Calculated properties

Crystal & Space group & Case & Theory & Remark & Result \\
\hline
HfC & Fm-3m & Rh migration by the vacancy mechanism, on C's site, paired with a vacancy of C, rich limits set by the pure elements or spontaneous vacancies, ignoring other compounds & r2SCAN meta-GGA & this method missed its lab check; diffusion in real samples may be far faster & activation energy of diffusion with equilibrium vacancies (Hf-rich) 3.01 eV; activation energy of diffusion with equilibrium vacancies (C-rich) 4.46 eV \\
reactant complex of the gas-phase abstraction Rh(MeCp)(chd) + NH2 → Rh(cyclo[CH2CHCHCHCHCH])(MeCp) + NH3 & - & doublet; chd: 1,3-cyclohexadiene & r2SCAN-D4//ωB97X-D3(BJ) & not checked against measurements & enthalpy at 298 K relative to the separated reactants -88.5 kJ/mol \\
H loss from cyclo[CH$_{2}$CH$_{2}$CH$_{2}$CH$_{2}$CH$_{2}$CH$_{2}$CHCH]* to the surface, giving cyclo[CH$_{2}$CH$_{2}$CH$_{2}$CHCH$_{2}$CH$_{2}$CHCH]* + H*, on Pt(111) & - & - & harmonic transition-state theory on RPBE//rev-vdW-DF2 & - & log10 of the forward rate constant in s⁻¹ (200 °C) -3.0; log10 of the forward rate constant in s⁻¹ (300 °C) -0.3; log10 of the forward rate constant in s⁻¹ (400 °C) 1.5; log10 of the backward rate constant in s⁻¹ (300 °C, per site at unit coverages) 5.3; log10 of the reaction probability per collision from the gas (300 °C) -15.5 \\
V_Ga near the interface of SiO$_{2}$ on the polar faces of GaN & - & 3.3 Å into the GaN from its (0001) gallium-face interface with SiO$_{2}$ (interface 1) & r2SCAN meta-GGA & one site in one model; shallow levels aren't counted; the defect moves or rebonds away from this site & stable charge with the Fermi level at the VBM of GaN 3 e; stable charge with the Fermi level at the CBM of GaN -3 e \\